Relaxed structures from a DFT study of these cases:
- the reaction Zr(CO)* + CO(g) → Zr(CO)2* at a top Zr atom (originally bonded to 6 F) on amorphous ZrF4
- the reaction Zr(CO)2* + 4 F* → Zr vacancy + ZrF4(CO)2(g) at a top Zr atom (originally bonded to 6 F) on amorphous ZrF4
- the reaction Zr* + 4 F* → Zr vacancy + ZrF4(g) at a top Zr atom (originally bonded to 6 F) on amorphous ZrF4
- the reaction Zr* + 4 F* + 2 CO(g) → Zr vacancy + ZrF4(CO)2(g) at a top Zr atom (originally bonded to 6 F) on amorphous ZrF4
- a top Zr atom (originally bonded to 6 F) carrying 1 CO on amorphous ZrF4
- a top Zr atom (originally bonded to 6 F) carrying 2 CO on amorphous ZrF4

They can include metastable forms and reference structures, such as a clean host or a free molecule. Learned potentials proposed many of the starting structures, and made any amorphous part.

A slab (C2F84O2Zr21), relaxed in r2SCAN+rVV10 with the first 29 atoms held:
109
Lattice="11.8 0 0 0 11.8 0 0 0 32.5" pbc="T T F"
F 5.17 3.667 6
F 0.532 4.225 6.299
F 5.885 0.834 6.603
F 3.021 1.759 6.646
F 0.841 9.251 6.901
F 9.832 0.775 7.142
Zr 4.769 2.257 7.186
F 8.232 7.753 7.41
F 10.081 3.403 7.685
F 5.358 6.38 7.696
F 0.776 6.566 7.722
Zr 11.765 4.638 8.037
F 10.121 5.927 7.964
F 6.467 2.883 8.49
F 3.026 7.664 8.563
Zr 1.106 8.451 8.568
F 0.235 2.608 8.72
F 3.941 3.478 8.74
F 10.767 8.273 8.673
F 2.725 10.107 8.707
Zr 10.246 1.605 8.767
F 4.37 0.72 8.857
F 1.751 4.505 8.991
F 11.655 0.06 9.06
Zr 8.93 7.241 9.077
F 4.989 9.115 9.229
Zr 4.928 7.051 9.395
F 8.822 0.213 9.552
F 8.221 5.291 9.582
F 6.934 7.458 9.733
F 8.896 2.818 9.783
F 8.556 9.286 9.779
Zr 4.131 10.893 9.965
F 11.143 4.898 10.097
F 5.767 5.2 10.093
F 3.422 5.91 10.121
F 0.646 9.712 10.079
F 6.313 10.944 10.057
Zr 7.016 3.526 10.326
F 0.786 7.124 10.254
Zr 3.113 3.915 10.613
F 2.263 11.654 10.562
F 2.134 2.298 10.662
F 10.881 1.414 10.857
F 5.005 3.03 10.915
F 9.986 7.095 10.889
F 7.038 1.681 11.027
Zr 8.122 10.825 11.076
Zr 0.305 11.564 11.104
F 10.287 10.606 11.162
F 3.551 9.513 11.376
F 1.432 4.795 11.492
F 4.981 7.471 11.496
F 4.493 0.238 11.634
Zr 11.631 6.093 11.79
F 7.691 4.139 12.108
F 2.437 7.269 12.289
F 8.895 0.401 12.36
F 3.915 4.702 12.381
F 8.321 9.247 12.36
F 10.045 5.074 12.535
F 0.782 10.183 12.509
F 6.606 11.043 12.516
F 0.831 0.958 12.65
F 11.614 7.879 12.809
F 8.102 6.707 13.059
Zr 3.909 8.216 13.126
F 2.358 3.064 13.413
F 0.484 5.538 13.62
F 6.021 8.327 13.65
F 4.417 10.184 13.629
Zr 5.246 0.359 13.71
F 5.005 2.427 13.698
F 3.208 0.626 13.94
F 9.072 2.744 13.883
F 6.19 4.766 13.956
F 10.565 10.876 13.951
Zr 8.286 4.8 14.091
F 7.144 1.115 14.161
F 4.201 6.562 14.196
F 2.276 8.863 14.274
Zr 7.941 8.406 14.383
Zr 9.199 0.684 14.462
Zr 4.055 4.213 14.471
Zr 0.198 9.379 14.453
F 11.124 1.391 14.638
F 9.971 8.459 14.614
F 8.216 10.578 14.561
Zr 1.502 1.56 14.706
F 1.178 11.21 14.764
F 10.181 5.177 15.032
F 0.557 3.423 15.235
F 2.366 5.202 15.177
F 0.505 7.395 15.331
F 8.063 6.547 15.359
F 5.274 11.733 15.532
F 3.187 2.658 15.572
F 7.923 3.982 15.76
Zr 0.335 5.385 15.756
F 4.853 4.576 16.128
F 7.165 8.799 16.053
F 8.994 0.823 16.317
F 11.602 9.68 16.274
F 1.305 1.253 16.556
C 10.492 6.805 17.255
C 10.79 3.805 17.366
F 1.157 5.526 17.461
O 9.868 7.461 17.912
O 10.299 3.062 18.044

A slab (C2F84O2Zr21), relaxed in r2SCAN+rVV10 with the first 29 atoms held:
109
Lattice="11.8 0 0 0 11.8 0 0 0 32.5" pbc="T T F"
F 5.17 3.667 6
F 0.532 4.225 6.299
F 5.885 0.834 6.603
F 3.021 1.759 6.646
F 0.841 9.251 6.901
F 9.832 0.775 7.142
Zr 4.769 2.257 7.186
F 8.232 7.753 7.41
F 10.081 3.403 7.685
F 5.358 6.38 7.696
F 0.776 6.566 7.722
Zr 11.765 4.638 8.037
F 10.121 5.927 7.964
F 6.467 2.883 8.49
F 3.026 7.664 8.563
Zr 1.106 8.451 8.568
F 0.235 2.608 8.72
F 3.941 3.478 8.74
F 10.767 8.273 8.673
F 2.725 10.107 8.707
Zr 10.246 1.605 8.767
F 4.37 0.72 8.857
F 1.751 4.505 8.991
F 11.655 0.06 9.06
Zr 8.93 7.241 9.077
F 4.989 9.115 9.229
Zr 4.928 7.051 9.395
F 8.822 0.213 9.552
F 8.221 5.291 9.582
F 6.945 7.485 9.696
F 8.903 2.82 9.785
F 8.593 9.277 9.783
Zr 4.143 10.867 9.983
F 11.119 4.924 10.07
F 5.838 5.258 10.074
F 0.652 9.716 10.092
F 6.338 10.93 10.064
F 3.484 5.839 10.242
Zr 7.038 3.566 10.327
F 0.829 7.126 10.252
F 2.018 2.234 10.592
Zr 3.037 3.838 10.581
F 2.273 11.647 10.6
F 10.879 1.437 10.851
F 9.988 7.074 10.901
F 7.006 1.735 11.043
F 5.006 3.212 10.976
F 10.306 10.639 11.148
Zr 8.141 10.8 11.086
Zr 0.316 11.605 11.095
F 1.358 4.751 11.415
F 4.991 7.578 11.417
F 3.569 9.583 11.426
F 4.545 0.293 11.607
Zr 11.657 6.113 11.756
F 7.732 4.163 12.12
F 8.891 0.363 12.404
F 2.468 7.194 12.379
F 8.399 9.231 12.369
F 10.16 4.953 12.543
F 0.699 10.283 12.545
F 6.627 11.014 12.517
F 3.237 3.776 12.635
F 0.733 1.048 12.71
F 11.614 7.898 12.78
F 8.277 6.625 13.074
F 4.543 5.95 13.336
Zr 3.97 8.102 13.253
F 0.623 5.611 13.537
F 6.156 8.225 13.529
Zr 5.21 0.31 13.686
F 3.117 0.666 13.715
F 5.149 2.404 13.669
F 4.517 10.155 13.679
F 9.112 2.63 13.839
F 10.569 10.857 14.041
Zr 8.55 4.737 14.106
F 2.183 8.998 14.094
F 6.467 4.588 14.193
F 7.124 0.976 14.262
Zr 4.384 4.24 14.441
Zr 7.986 8.321 14.385
Zr 0.202 9.313 14.45
Zr 9.175 0.596 14.525
F 10.029 8.39 14.635
F 8.227 10.48 14.598
Zr 1.443 1.412 14.755
F 0.693 3.396 14.758
F 11.1 1.331 14.871
F 1.189 11.197 14.88
F 2.61 5.243 14.972
F 10.418 5.239 14.994
F 3.061 2.709 15.08
F 4.091 7.671 15.097
F 0.647 7.337 15.327
F 8.187 6.464 15.365
F 4.969 0.169 15.543
Zr 0.612 5.311 15.637
F 8.376 3.935 15.828
F 7.158 8.68 16.033
F 4.834 4.348 16.255
F 11.668 9.576 16.293
F 8.923 0.727 16.375
F 1.371 1.39 16.635
C 11.125 3.607 17.141
F 1.515 5.226 17.305
C 10.837 6.575 17.324
O 10.633 2.9 17.855
O 10.189 7.193 17.996

A slab (C2F84O2Zr21), relaxed in r2SCAN+rVV10 with the first 29 atoms held:
109
Lattice="11.8 0 0 0 11.8 0 0 0 32.5" pbc="T T F"
F 5.17 3.667 6
F 0.532 4.225 6.299
F 5.885 0.834 6.603
F 3.021 1.759 6.646
F 0.841 9.251 6.901
F 9.832 0.775 7.142
Zr 4.769 2.257 7.186
F 8.232 7.753 7.41
F 10.081 3.403 7.685
F 5.358 6.38 7.696
F 0.776 6.566 7.722
Zr 11.765 4.638 8.037
F 10.121 5.927 7.964
F 6.467 2.883 8.49
F 3.026 7.664 8.563
Zr 1.106 8.451 8.568
F 0.235 2.608 8.72
F 3.941 3.478 8.74
F 10.767 8.273 8.673
F 2.725 10.107 8.707
Zr 10.246 1.605 8.767
F 4.37 0.72 8.857
F 1.751 4.505 8.991
F 11.655 0.06 9.06
Zr 8.93 7.241 9.077
F 4.989 9.115 9.229
Zr 4.928 7.051 9.395
F 8.822 0.213 9.552
F 8.221 5.291 9.582
F 6.934 7.458 9.734
F 8.896 2.818 9.784
F 8.558 9.285 9.778
Zr 4.132 10.895 9.964
F 11.142 4.892 10.102
F 5.768 5.199 10.091
F 3.421 5.908 10.11
F 0.648 9.709 10.083
F 6.314 10.945 10.057
Zr 7.019 3.529 10.328
F 0.787 7.121 10.25
F 2.137 2.297 10.644
Zr 3.114 3.915 10.613
F 2.263 11.651 10.564
F 10.88 1.41 10.857
F 5.005 3.029 10.92
F 9.977 7.077 10.888
F 7.04 1.687 11.034
Zr 8.124 10.823 11.076
Zr 0.303 11.559 11.103
F 10.288 10.602 11.159
F 3.56 9.523 11.387
F 1.44 4.8 11.489
F 4.973 7.473 11.49
F 4.497 0.245 11.632
Zr 11.632 6.097 11.789
F 7.69 4.154 12.111
F 2.442 7.284 12.291
F 8.898 0.404 12.352
F 3.949 4.742 12.359
F 8.317 9.251 12.362
F 0.79 10.196 12.516
F 6.609 11.047 12.514
F 0.841 0.983 12.631
F 10.055 5.064 12.572
F 11.6 7.891 12.77
F 8.132 6.718 13.054
Zr 3.915 8.23 13.127
F 2.432 3.086 13.367
F 0.506 5.555 13.606
F 6.023 8.322 13.625
F 4.432 10.198 13.639
Zr 5.259 0.369 13.706
F 5.025 2.449 13.713
F 3.224 0.652 13.932
F 9.092 2.76 13.886
F 10.564 10.871 13.941
F 6.207 4.765 13.976
F 7.151 1.132 14.143
Zr 8.317 4.826 14.09
F 4.207 6.555 14.188
F 2.293 8.878 14.28
Zr 4.081 4.237 14.434
Zr 7.939 8.413 14.392
Zr 9.202 0.682 14.456
Zr 0.197 9.367 14.462
F 11.122 1.365 14.629
F 9.963 8.478 14.604
F 8.21 10.592 14.561
Zr 1.497 1.569 14.663
F 1.189 11.242 14.759
F 0.524 3.419 15.036
F 10.212 5.327 15.077
F 2.379 5.259 15.232
F 8 6.555 15.348
F 0.481 7.389 15.257
F 5.278 11.769 15.532
F 3.162 2.707 15.555
Zr 0.359 5.353 15.748
F 7.988 4.005 15.764
F 7.104 8.826 16.027
F 4.814 4.591 16.131
F 8.985 0.839 16.309
F 11.628 9.713 16.269
F 1.268 1.351 16.533
C 10.682 3.745 17.249
F 0.136 6.171 17.457
C 1.756 4.047 17.567
O 10.068 3.145 17.966
O 2.341 3.667 18.441
